- defect chalcopyrite CdGa2Te4, neutral Te-on-Ga antisite defect (Te_Ga) (site 2 of 2), relative to the pure elements, supercell of 35 atoms: PBE E_f 2.3 eV